Within r2SCAN+rVV10, CsBa2GdSe4 in Cmcm, No. 63 is found to have a volume of 36 Å³ per atom. BiScCl6 in P-6 was studied in r2SCAN+rVV10, where its volume equals 26 Å³ per atom. CsSbP2O7 in P1, No. 1 was studied in r2SCAN, where its volume equals 18 Å³ per atom. Within r2SCAN+U, AlCrWO6 in P42nm, No. 102 is found to have a volume of 10 Å³ per atom. Bi3Te3BrCl2 in P31m, No. 157 was studied in r2SCAN+rVV10, where its volume equals 34 Å³ per atom. ordered Cs0.5K0.5O in Pmn21, No. 31 was studied in r2SCAN, where its volume equals 24 Å³ per atom. PaTaN3 in R3c was studied in r2SCAN, where its volume equals 13 Å³ per atom. Within r2SCAN, CaO2 in Pna21, No. 33 is found to have a volume of 12 Å³ per atom. Within r2SCAN, RhAl2 in Fm-3m, No. 225 is found to have a volume of 16 Å³ per atom. Hf4Ta2O13 in P-1, No. 2 was studied in HSE06, where its volume equals 11 Å³ per atom. Co6BP2 in P-62m, No. 189 was studied in r2SCAN, where its volume equals 10 Å³ per atom. K2CoO3 in C2/m, No. 12 was studied in HSE06, where its volume equals 18 Å³ per atom.